DD-PBE0 predicts that the Cl_O defect in amorphous InGaZnO4 (mean over sites) (remark: a learned potential made the glass; not checked against measurements; some of the neutral vacancies are shallow in r2SCAN, and may ionise in a larger cell) has a Fermi level, counted upwards from the conduction band minimum, at which the ion takes two electrons and parts into a neutral O vacancy and a distant ion (charge +1) of 0.04 eV.

HISS gives the fluorine-on-oxygen substitutional defect in amorphous indium-gallium-zinc oxide (In:Ga:Zn molar ratio of 5:1:6) (at an O site originally bonded to Zn at 1.97 Å, In at 2.05 Å, In at 2.12 Å, Zn at 2.33 Å) (remark: a learned potential made the glass; not checked against measurements; one site in one model; includes a lasting rearrangement of the glass) a Fermi level, counted upwards from the conduction band minimum, at which the ion takes two electrons and parts into a neutral O vacancy and a distant ion (charge +1) of -0.08 eV.